Computed values

## a-InGaZnO4 (cooling rate 3 K/ps), Ga atom (bonded to 5 O at 1.87 to 2.07 Å), pristine, quenched model 4
HSE06 on r²SCAN geometries results
remark: such values missed their lab check; a learned potential made the glass
gallium-71 quadrupolar coupling C_Q: 8.3 MHz